First-principles data

## AsSe2 (R-3m), on the lattice of SbSe2
OFR2 results
electronic DOS in a window of about ±0.2 eV centered on the Fermi energy: 0.741 states/eV per atom

## BiIn2Ni3 (P63/mmc)
r2SCAN results
E_form: -0.10 eV atom⁻¹

## Ga2HgRhSr (P4/mmm)
SevenNet-0 (machine-learned potential) results
lowest zone-center optical phonon frequency (negative if imaginary): -63.82 cm-1

## Ga4In3P6As (R3m), under biaxial strain of +3% in the (0001) plane
r2SCAN results
harmonic average of the effective mass of holes over crystal directions: 0.385 m0
energy difference ΔE with respect to the unstrained lattice: 20.87 meV per atom
mean in-plane stress (negative in compression): 4.545 GPa

## Pb3MnO8 (R-3m)
BEEF-vdW results
remark: doubtful: it relaxed to a cell whose proportions differ from the given one's by over 8%
E_form: -0.92 eV atom⁻¹

## ZnCo3Mn5Nb3 (P3m1), +1.5% [0001] uniaxial strain
PET-OMat-S (machine-learned potential) results
V/N: 12.9 Å^3/atom

## Ni2Ag3Ti3 (R-3m)
r2SCAN results
E_form: 0.15 eV atom⁻¹

## RuNiSmGe2 (I-4m2)
optB88-vdW+U+SOC results
total magnetic moment per atom: 1.20 μ_B/atom

## Sb6TeSe3 (Pm)
SOGGA results
electronic DOS in a window of about ±0.2 eV centered on the Fermi energy: 0.456 states/eV per atom

## Pt4VGe3 (I4/mmm), with the lattice vectors of VRu4Ge3
SCAN results
total magnetic moment per atom: 0.27 μ_B/atom

## Cr2IrSbO8 (Cmmm)
MVS results
remark: doubtful
electronic DOS in a window of about ±0.4 eV centered on the Fermi energy: 0.224 states/eV per atom
spin polarization near the Fermi level: 92.63 %
maximum site-projected spin moment: 2.673 Bohr magnetons

## Ni5Pd4CoFe (Cm)
BEEF-vdW results
electronic DOS in a window of about ±0.4 eV centered on the Fermi energy: 1.080 states/eV per atom
spin polarization near the Fermi level: -63.04 %
maximum site-projected spin moment: 2.917 Bohr magnetons